{"compound": "Zr₃NbTi₂Ge₄", "space_group": "Amm2", "system": "(100) in-plane biaxial strain of -1.6%", "method": "PET-MAD-S 1.6 (machine-learned potential)", "energy relative to the unstrained cell [meV/atom]": 7.334, "mean in-plane stress, positive in tension [GPa]": -4.187}